Formula, System, Functional, Remark, Result
amorphous Si3N4 with 4.3 NH2 and 4.3 NH per nm², "reaction N-[C4H8O]* + Ru(EtCp)2 → N-Ru(EtCp)* + [C4H8O]EtCp* (Ru(EtCp)2 = bis(ethylcyclopentadienyl)ruthenium) at a full inhibitor layer of butanal (bound by butanal → C4H8O*; 0.9 per nm²), 1.16 nm² cell, gas at 10 Pa", transition-state theory on r²SCAN+rVV10, "not checked against measurements; a structure isn't fully relaxed; from a constrained structure, not a true saddle; its edge-sharing tetrahedra may be unusually reactive; one patch of a glass that a learned potential made; the final products' energy is unknown; the slab has a lower form; with estimated vibrations", "log10 of the net rate per site in s⁻¹ at 150 °C, ignoring competing reactions -59.9; log10 of the net rate per site in s⁻¹ at 250 °C, ignoring competing reactions -48.7; log10 of the net rate per site in s⁻¹ at 350 °C, ignoring competing reactions -41.1"
a-SiO₂ slab with 4.1 surface OH per nm², "reaction [C5H13O2Si]* + Ru(PhEt)(Et-chd) → [C5H13O2Si]Ru(PhEt)* + Et-chd (Ru(PhEt)(Et-chd) = (1-ethyl-1,4-cyclohexadiene)(ethylbenzene)ruthenium) at a full inhibitor layer of trimethoxy(propyl)silane (bound by Si(nPr)(OMe)3 + H* → SiC5H13O2* + CH4O; 2.8 per nm²), lateral cell area 1.45 nm², under 10 Pa of gas", transition-state theory on HSE06-D3(BJ)//r²SCAN+rVV10, "not checked against measurements; crowded by its periodic images; from a constrained structure, not a true saddle; one patch of a glass that a learned potential made; the constraint may raise the top; the slab has a lower form; the true top may be higher; with estimated vibrations", "log10 of the net rate per site in s⁻¹ at 150 °C, ignoring competing reactions -32.1; log10 of the net rate per site in s⁻¹ at 250 °C, ignoring competing reactions -26.4; log10 of the net rate per site in s⁻¹ at 350 °C, ignoring competing reactions -22.5"
bare W(110), "reaction Hf(NMe2)4 → Hf(NMe2)3* + NMe2* (Hf(NMe2)4 = tetrakis(dimethylamido)hafnium) at a full inhibitor layer of methanesulfonic acid (bound by MeSO3H → CH3SO3* + ½ H2; 6.1 per nm²), 1.48 nm² cell, gas at 10 Pa", transition-state theory on rev-vdW-DF2//r²SCAN+rVV10, "not checked against measurements; an inhibitor lifts off the surface, over an unknown barrier; from a constrained structure, not a true saddle; includes a rearrangement of the surface; the final products' energy is unknown; the inhibitors move aside, over an unknown barrier; with estimated vibrations", "log10 of the net rate per site in s⁻¹ at 150 °C, ignoring competing reactions -46.8; log10 of the net rate per site in s⁻¹ at 250 °C, ignoring competing reactions -39.2; log10 of the net rate per site in s⁻¹ at 350 °C, ignoring competing reactions -34.0"
bare TiN(100) surface, "reaction [C4H9S]* + RuCp2 → C5H5* + [C4H9S]Ru(C5H5) (RuCp2 = bis(cyclopentadienyl)ruthenium) at a full inhibitor layer of butanethiol (bound by BuSH → C4H9S* + ½ H2; 5.6 per nm²), lateral cell area 1.78 nm², under 10 Pa of gas", transition-state theory on rev-vdW-DF2//r²SCAN+rVV10, "not checked against measurements; from a constrained structure, not a true saddle; the final products' energy is unknown; the reference layer relaxed to a lower form; with estimated vibrations", "log10 of the net rate per site in s⁻¹ at 150 °C, ignoring competing reactions -80.4; log10 of the net rate per site in s⁻¹ at 250 °C, ignoring competing reactions -65.0; log10 of the net rate per site in s⁻¹ at 350 °C, ignoring competing reactions -54.5"
bare ruthenium(0001), "reaction [C2H3O2]* + Hf(MeCp)2Me(OMe) → Me* + [C2H3O2]Hf(MeCp)2(OMe)* (Hf(MeCp)2Me(OMe) = methoxo(methyl)bis(methylcyclopentadienyl)hafnium) at a full inhibitor layer of acetic acid (bound by AcOH → C2H3O2* + ½ H2; 7.6 per nm²), less one molecule per cell,, lateral cell area 1.57 nm², under 10 Pa of gas", transition-state theory on r²SCAN+rVV10, not checked against measurements; a higher saddle may lie on the way; an unconfirmed saddle; with estimated vibrations, "log10 of the net rate per site in s⁻¹ at 150 °C, ignoring competing reactions -22.5; log10 of the net rate per site in s⁻¹ at 250 °C, ignoring competing reactions -19.1; log10 of the net rate per site in s⁻¹ at 350 °C, ignoring competing reactions -16.7"
a-HfO₂ slab with 6.7 surface OH per nm², "reaction OH* + Hacac → acac* + H2O (Hacac = acetylacetone (enol)), lateral cell area 1.19 nm², under 10 Pa of gas", transition-state theory on optB88-vdW//r²SCAN+rVV10, r2SCAN+rVV10 missed its lab check on sticking probabilities; one patch of a glass that a learned potential made, "log10 of the net rate per site in s⁻¹ at 150 °C, ignoring competing reactions 4.4; log10 of the net rate per site in s⁻¹ at 250 °C, ignoring competing reactions 4.4; log10 of the net rate per site in s⁻¹ at 350 °C, ignoring competing reactions 4.3; log10 of the net rate per site in s⁻¹ at 450 °C, ignoring competing reactions 4.3"
amorphous Al2O3 with 7.2 OH per nm², "reaction [C2H5O]* + MoO2Cl2 → Cl* + [C2H5O]MoO2Cl at a full inhibitor layer of ethanol (bound by EtOH + OH* → C2H5O* + H2O; 5.4 per nm²), 1.11 nm² cell, gas at 10 Pa", transition-state theory on optB88-vdW//r²SCAN+rVV10, not checked against measurements; an unconfirmed saddle; one patch of a glass that a learned potential made; the separated products may be too high; the slab has a lower form; with estimated vibrations, "log10 of the net rate per site in s⁻¹ at 250 °C, ignoring competing reactions 4.1; log10 of the net rate per site in s⁻¹ at 400 °C, ignoring competing reactions 3.4; log10 of the net rate per site in s⁻¹ at 550 °C, ignoring competing reactions 2.7"